We ran scalar-relativistic r2SCAN on an isolated system of one neutral phosphorus atom and one neutral gallium atom (different orbitals for different spins, lowest state found) and found that its expectation value of S² at a separation of 0.5 Å is 0.00, its expectation value of S² at a separation of 0.6 Å is 0.00, its expectation value of S² at a separation of 0.7 Å is 0.00, its expectation value of S² at a separation of 0.8 Å is 0.00, its expectation value of S² at a separation of 0.9 Å is 0.00 and its expectation value of S² at a separation of 1 Å is 0.00. When an isolated system of one neutral hydrogen atom and one neutral iridium atom (different orbitals for different spins, lowest state found) is calculated with scalar-relativistic r2SCAN, the expectation value of S² at a separation of 1.3 Å is 2.00. When an isolated system of one neutral neon atom and one neutral calcium atom (different orbitals for different spins, lowest state found) is calculated with scalar-relativistic r2SCAN, the expectation value of S² at a separation of 1.5 Å is 0.00, the expectation value of S² at a separation of 1.6 Å is 0.00, the expectation value of S² at a separation of 1.8 Å is 0.00, the expectation value of S² at a separation of 2 Å is 0.00, the expectation value of S² at a separation of 2.2 Å is 0.00 and the expectation value of S² at a separation of 2.4 Å is 0.00. We ran scalar-relativistic r2SCAN on an isolated system of one neutral nitrogen atom and one neutral strontium atom (different orbitals for different spins, lowest state found) and found that its expectation value of S² at a separation of 0.15 Å is 3.75, its expectation value of S² at a separation of 0.2 Å is 3.75, its expectation value of S² at a separation of 0.25 Å is 3.76, its expectation value of S² at a separation of 0.3 Å is 0.76, its expectation value of S² at a separation of 0.35 Å is 0.76 and its expectation value of S² at a separation of 0.4 Å is 0.76. We ran scalar-relativistic r2SCAN on an isolated system of one neutral chromium atom and one neutral bromine atom (different orbitals for different spins, lowest state found) and found that its expectation value of S² at a separation of 2 Å is 8.78. When an isolated system of one neutral helium atom and one neutral lead atom (different orbitals for different spins, lowest state found) is calculated with scalar-relativistic r2SCAN, the expectation value of S² at a separation of 0.8 Å is 2.01, the expectation value of S² at a separation of 0.9 Å is 2.01, the expectation value of S² at a separation of 1 Å is 2.01, the expectation value of S² at a separation of 1.1 Å is 2.01, the expectation value of S² at a separation of 1.2 Å is 2.01 and the expectation value of S² at a separation of 1.3 Å is 2.01. We ran scalar-relativistic r2SCAN on an isolated pair of neutral K and Sc atoms (lowest electronic state found, spin-unrestricted) and found that its expectation value of S² at a separation of 1.1 Å is 2.03, its expectation value of S² at a separation of 1.2 Å is 2.01, its expectation value of S² at a separation of 1.3 Å is 2.02, its expectation value of S² at a separation of 1.4 Å is 2.03, its expectation value of S² at a separation of 1.5 Å is 2.03 and its expectation value of S² at a separation of 1.6 Å is 2.04. When an isolated pair of neutral Li and Al atoms (lowest electronic state found, spin-unrestricted) is calculated with scalar-relativistic r2SCAN, the expectation value of S² at a separation of 1.2 Å is 2.09, the expectation value of S² at a separation of 1.3 Å is 2.09, the expectation value of S² at a separation of 1.4 Å is 2.08, the expectation value of S² at a separation of 1.5 Å is 2.07, the expectation value of S² at a separation of 1.6 Å is 2.06 and the expectation value of S² at a separation of 1.8 Å is 2.04. When an isolated system of one neutral cobalt atom and one neutral indium atom (different orbitals for different spins, lowest state found) is calculated with scalar-relativistic r2SCAN, the expectation value of S² at a separation of 2.2 Å is 2.11. We ran scalar-relativistic r2SCAN on an isolated system of one neutral bromine atom and one neutral lanthanum atom (different orbitals for different spins, lowest state found) and found that its expectation value of S² at a separation of 2.2 Å is 2.00 and its expectation value of S² at a separation of 2.4 Å is 2.00. We ran scalar-relativistic r2SCAN on an isolated system of one neutral arsenic atom and one neutral iodine atom (different orbitals for different spins, lowest state found) and found that its expectation value of S² at a separation of 0.7 Å is 2.02, its expectation value of S² at a separation of 0.8 Å is 2.02, its expectation value of S² at a separation of 0.9 Å is 2.02, its expectation value of S² at a separation of 1 Å is 2.01, its expectation value of S² at a separation of 1.1 Å is 2.01 and its expectation value of S² at a separation of 1.2 Å is 2.01. When an isolated system of one neutral helium atom and one neutral tungsten atom (different orbitals for different spins, lowest state found) is calculated with scalar-relativistic r2SCAN, the expectation value of S² at a separation of 0.8 Å is 2.23, the expectation value of S² at a separation of 0.9 Å is 2.31, the expectation value of S² at a separation of 1 Å is 6.03, the expectation value of S² at a separation of 1.1 Å is 6.04, the expectation value of S² at a separation of 1.2 Å is 6.05 and the expectation value of S² at a separation of 1.3 Å is 6.06. We ran scalar-relativistic r2SCAN on an isolated pair of neutral Nb and In atoms (lowest electronic state found, spin-unrestricted) and found that its expectation value of S² at a separation of 0.35 Å is 6.01, its expectation value of S² at a separation of 0.4 Å is 1.00, its expectation value of S² at a separation of 0.45 Å is 1.46, its expectation value of S² at a separation of 0.5 Å is 12.02, its expectation value of S² at a separation of 0.6 Å is 2.04 and its expectation value of S² at a separation of 0.7 Å is 2.02. When an isolated system of one neutral oxygen atom and one neutral magnesium atom (different orbitals for different spins, lowest state found) is calculated with scalar-relativistic r2SCAN, the expectation value of S² at a separation of 0.7 Å is 0.00, the expectation value of S² at a separation of 0.8 Å is 0.00, the expectation value of S² at a separation of 0.9 Å is 0.00, the expectation value of S² at a separation of 1 Å is 0.48, the expectation value of S² at a separation of 1.1 Å is 0.66 and the expectation value of S² at a separation of 1.2 Å is 0.57. We ran scalar-relativistic r2SCAN on an isolated pair of neutral Ca and Fe atoms (lowest electronic state found, spin-unrestricted) and found that its expectation value of S² at a separation of 1.8 Å is 2.15, its expectation value of S² at a separation of 2 Å is 2.34 and its expectation value of S² at a separation of 2.2 Å is 6.17. We ran scalar-relativistic r2SCAN on an isolated system of one neutral lithium atom and one neutral tellurium atom (different orbitals for different spins, lowest state found) and found that its expectation value of S² at a separation of 1.4 Å is 0.76, its expectation value of S² at a separation of 1.5 Å is 0.76, its expectation value of S² at a separation of 1.6 Å is 0.76, its expectation value of S² at a separation of 1.8 Å is 0.76 and its expectation value of S² at a separation of 2 Å is 0.76. We ran scalar-relativistic r2SCAN on an isolated system of one neutral niobium atom and one neutral tungsten atom (different orbitals for different spins, lowest state found) and found that its expectation value of S² at a separation of 1.4 Å is 0.75, its expectation value of S² at a separation of 1.5 Å is 0.75, its expectation value of S² at a separation of 1.6 Å is 0.76, its expectation value of S² at a separation of 1.8 Å is 0.77 and its expectation value of S² at a separation of 2 Å is 1.41. We ran scalar-relativistic r2SCAN on an isolated system of one neutral cobalt atom and one neutral bismuth atom (different orbitals for different spins, lowest state found) and found that its expectation value of S² at a separation of 1.4 Å is 2.01, its expectation value of S² at a separation of 1.5 Å is 6.01, its expectation value of S² at a separation of 1.6 Å is 0.00, its expectation value of S² at a separation of 1.8 Å is 2.26, its expectation value of S² at a separation of 2 Å is 2.50 and its expectation value of S² at a separation of 2.2 Å is 6.05. When an isolated system of one neutral lithium atom and one neutral selenium atom (different orbitals for different spins, lowest state found) is calculated with scalar-relativistic r2SCAN, the expectation value of S² at a separation of 0.35 Å is 0.75, the expectation value of S² at a separation of 0.4 Å is 0.75, the expectation value of S² at a separation of 0.45 Å is 0.75, the expectation value of S² at a separation of 0.5 Å is 0.75, the expectation value of S² at a separation of 0.6 Å is 0.76 and the expectation value of S² at a separation of 0.7 Å is 0.76. We ran scalar-relativistic r2SCAN on an isolated system of one neutral boron atom and one neutral antimony atom (different orbitals for different spins, lowest state found) and found that its expectation value of S² at a separation of 0.125 Å is 0.56, its expectation value of S² at a separation of 0.15 Å is 0.00, its expectation value of S² at a separation of 0.2 Å is 0.00, its expectation value of S² at a separation of 0.25 Å is 0.00, its expectation value of S² at a separation of 0.3 Å is 0.00 and its expectation value of S² at a separation of 0.35 Å is 0.00. We ran scalar-relativistic r2SCAN on an isolated system of one neutral chromium atom and one neutral thallium atom (different orbitals for different spins, lowest state found) and found that its expectation value of S² at a separation of 0.7 Å is 0.76, its expectation value of S² at a separation of 0.8 Å is 0.76, its expectation value of S² at a separation of 0.9 Å is 0.76, its expectation value of S² at a separation of 1 Å is 0.76, its expectation value of S² at a separation of 1.1 Å is 3.76 and its expectation value of S² at a separation of 1.2 Å is 8.76. When an isolated pair of neutral Cr and Nb atoms (lowest electronic state found, spin-unrestricted) is calculated with scalar-relativistic r2SCAN, the expectation value of S² at a separation of 2 Å is 2.73. We ran scalar-relativistic r2SCAN on an isolated pair of neutral N and Te atoms (lowest electronic state found, spin-unrestricted) and found that its expectation value of S² at a separation of 1 Å is 3.76, its expectation value of S² at a separation of 1.1 Å is 0.76, its expectation value of S² at a separation of 1.2 Å is 0.76, its expectation value of S² at a separation of 1.3 Å is 0.76, its expectation value of S² at a separation of 1.4 Å is 0.76 and its expectation value of S² at a separation of 1.5 Å is 0.76. We ran scalar-relativistic r2SCAN on an isolated system of one neutral neon atom and one neutral tellurium atom (different orbitals for different spins, lowest state found) and found that its expectation value of S² at a separation of 3 Å is 2.01 and its expectation value of S² at a separation of 3.25 Å is 2.01.